Computed values

DFT-r2SCAN predicts that MgCdO$_2$ (R$\bar{3}$m) has a Fröhlich coupling constant α for electrons of 1.22, an electron polaron binding energy E$_p$ of 85 meV, an electron polaron effective mass of 0.32 m_0 and an average LO phonon energy of 69 meV.
DFT-r2SCAN predicts that AuGaS2 (Cc) has a refractive index with the optical electric field at polar angle 25° from the z-axis and azimuthal angle 180° from the x-axis of 2.549, a refractive index n$_b$ (E ∥ b) of 2.565 and a refractive index with the optical electric field at polar angle 65° from the z-axis and azimuthal angle 0° from the x-axis of 2.740.
r2SCAN+rVV10 predicts that 1T-VS2 (P-3m1) has a net magnetic moment μ of 0.3 μ_B/atom.
r2SCAN+rVV10 and r2SCAN predicts that CdIn2SiAs4 (I-42m) has a single-crystal elastic constant C11 of 94.9 GPa, a single-crystal elastic constant C12 of 49.6 GPa, a single-crystal elastic constant C13 of 52.6 GPa, a single-crystal elastic constant C33 of 86.5 GPa, a single-crystal elastic constant C44 of 42.5 GPa and a single-crystal elastic constant C66 of 39.9 GPa.
DFT-r2SCAN gives post-perovskite MgGeO3 (Cmcm) a wavenumber of the most intense infrared band of 380 cm⁻¹, an intensity of the strongest infrared line of 1316 km/mol, a total IR intensity of 3661 km/mol and a frequency of the highest polar LO mode of 783 cm⁻¹.
r2SCAN with spin–orbit coupling gives holes in orthorhombic Ca$_2$Ge (remark: The undoped crystal's own electrons and holes change the coefficient by 10 μV/K or more up to 10¹⁸ per cm³ at 600 K and up to 10¹⁹ at 900 K, and the second set's often at heavier doping and lower temperature too. Those values, of which some even have their sign reversed, hang on the gap, and on giving electrons and holes the same relaxation time. r2SCAN usually makes a gap too narrow. HSE06 gives these bands a gap of 0.74 eV) an absolute Seebeck coefficient S(T = 600 K) at doping level N = 1e+18 cm⁻³ of 523 uV/K, an absolute Seebeck coefficient S(T = 600 K) at doping level N = 1e+19 cm⁻³ of 357 uV/K, an absolute Seebeck coefficient S(T = 600 K) at doping level N = 1e+20 cm⁻³ of 173 uV/K and an absolute Seebeck coefficient S(T = 600 K) at doping level N = 1e+21 cm⁻³ of 53 uV/K.
DFT-r2SCAN predicts that SrTeO$_4$ (Pbcn) (absolute temperature 600 K) has a frequency ω at which the normalized cumulative κ$_L$ reaches 50% of 50 cm⁻¹ and a frequency ω at which the normalized cumulative κ$_L$ reaches 90% of 272 cm⁻¹.
r2SCAN and HSE06 predicts that apatite-type Ba$_5$Os$_3$O$_{15}$Cl has a static dielectric constant ε$_0$ of 10.
r2SCAN with spin–orbit coupling predicts that electrons in CaZnO2 (P3121) has a maximum power factor per unit relaxation time (PF/τ) at 300 K of 2.6 ×10¹⁰ W/(m K² s), a maximum power factor per unit relaxation time (PF/τ) at 600 K of 7.3 ×10¹⁰ W/(m K² s) and a maximum power factor per unit relaxation time (PF/τ) at 900 K of 13 ×10¹⁰ W/(m K² s).
HSE06 with spin–orbit coupling predicts that NaCdAs (Pnma) has an undoped electrical conductivity over relaxation time along the c axis at 300 K of 0.048 ×10¹⁸ per Ω m s, an undoped electrical conductivity over relaxation time along the c axis at 600 K of 0.48 ×10¹⁸ per Ω m s and an undoped electrical conductivity over relaxation time along the c axis at 900 K of 1.3 ×10¹⁸ per Ω m s.
r2SCAN with spin–orbit coupling predicts that holes in PdSe2 (C2/c) (remark: The undoped crystal's own electrons and holes change the coefficient by 10 μV/K or more up to 10¹⁹ per cm³ at 300 K, up to 10²⁰ at 600 K and up to 10²¹ at 900 K, and the second set's often at heavier doping and lower temperature too. Those values, of which some even have their sign reversed, hang on the gap, and on giving electrons and holes the same relaxation time. r2SCAN usually makes a gap too narrow. HSE06 gives these bands a gap of 0.71 eV) has a maximum power factor per unit relaxation time (PF/τ) at 300 K of 44 ×10¹⁰ W/(m K² s), a maximum power factor per unit relaxation time (PF/τ) at 600 K of 94 ×10¹⁰ W/(m K² s) and a maximum power factor per unit relaxation time (PF/τ) at 900 K of 110 ×10¹⁰ W/(m K² s).
DFT-r2SCAN gives InAl11O17 (P63/mmc) (at 300 K) a median group velocity of heat-carrying phonons along the direction of lowest thermal conductivity of 2.4 km/s and a median lifetime of the phonons responsible for heat conduction along the hardest heat-flow direction of 4.7 ps.